AsB2Ta3 (P6_3/mmc, #194), neutral Ta self-interstitial, 36 atoms/cell; DFT-r2SCAN; mean density of states in a window of roughly ±0.4 eV centred on EF: 0.253 states/eV per atom
Fe8NiY3 (R-3m, #166), neutral missing Fe atom (7-fold site), 36 atoms/cell; DFT-PBEsol; mean density of states in a window of roughly ±0.4 eV centred on EF: 1.073 states/eV per atom; spin polarisation in the vicinity of the Fermi level: -27.25 %; total magnetic moment per cell: 45.03 Bohr magnetons; largest atomic spin magnetic moment: 2.254 Bohr magnetons
Ge2IrRhSr (I-4m2, #119); rev-vdW-DF2; mean density of states in a window of roughly ±0.4 eV centred on EF: 0.310 states/eV per atom
MnPt2Sc (P4/mmm, #123), neutral missing Sc atom, 32 atoms/cell; r2SCAN+rVV10; mean density of states in a window of roughly ±0.4 eV centred on EF: 0.290 states/eV per atom; spin polarisation in the vicinity of the Fermi level: -58.40 %; total magnetic moment per cell: 33.84 Bohr magnetons; largest atomic spin magnetic moment: 4.138 Bohr magnetons
CuNi3 (Imm2, #44), neutral missing Cu atom, 36 atoms/cell; DFT-r2SCAN; mean density of states in a window of roughly ±0.4 eV centred on EF: 1.073 states/eV per atom; spin polarisation in the vicinity of the Fermi level: -69.46 %; total magnetic moment per cell: 17.2 Bohr magnetons; largest atomic spin magnetic moment: 0.745 Bohr magnetons
AlCo4Ir (F-43m, #216); TM; mean density of states in a window of roughly ±0.4 eV centred on EF: 1.073 states/eV per atom; spin polarisation in the vicinity of the Fermi level: -63.34 %; largest atomic spin magnetic moment: 1.661 Bohr magnetons
AlAu (Pnma, #62), Ag substitutional on Au, doped with 25% silver; DFT-r2SCAN (remark: doubtful: the cells may differ in a second way, such as a distortion that only some of them made, so their differences needn't come from the stated change); mean density of states in a window of roughly ±0.4 eV centred on EF: 0.210 states/eV per atom
Nb9SeS8 (R3m), far pair; MS2; mean density of states in a window of roughly ±0.4 eV centred on EF: 0.605 states/eV per atom
AgAl7Ca2 (P4mm, #99), neutral missing Al atom (site 3 of 5), 40 atoms/cell; DFT-PBEsol; mean density of states in a window of roughly ±0.4 eV centred on EF: 0.307 states/eV per atom
L10 CoPt, Zr substitutional on Co, 1 out of 16; HSE12s; mean density of states in a window of roughly ±0.4 eV centred on EF: 0.297 states/eV per atom; spin polarisation in the vicinity of the Fermi level: -25.19 %; total magnetic moment per cell: 38.75 Bohr magnetons; largest atomic spin magnetic moment: 2.599 Bohr magnetons
Pt6SbZn (P4/mmm, #123), neutral missing Pt atom (next to 8 Pt and 4 Zn), 32 atoms/cell; DFT-PBEsol; mean density of states in a window of roughly ±0.4 eV centred on EF: 0.511 states/eV per atom
AgCu3 (P4/mmm, #123); OFR2; mean density of states in a window of roughly ±0.4 eV centred on EF: 0.296 states/eV per atom
C8NbSi7 (P-4m2, #115), Al substitutional on Si (site 3 of 3), 1 out of 14; DFT-HSE06; mean density of states in a window of roughly ±0.4 eV centred on EF: 0.165 states/eV per atom
Al2Pd2Ti3 (R-3m, #166); DFT-r2SCAN; mean density of states in a window of roughly ±0.4 eV centred on EF: 0.520 states/eV per atom; spin polarisation in the vicinity of the Fermi level: 25.10 %; largest atomic spin magnetic moment: 1.292 Bohr magnetons
Yb8AlPt7Bi8 (P-4m2), far pair; DFT-r2SCAN (remark: doubtful: two programs disagree under PBEsol); mean density of states in a window of roughly ±0.4 eV centred on EF: 5.391 states/eV per atom
CGeSiSn (Pmm2, #25), N substitutional on C (next to 4 Sn), 1 out of 8; DFT-r2SCAN; mean density of states in a window of roughly ±0.4 eV centred on EF: 0.183 states/eV per atom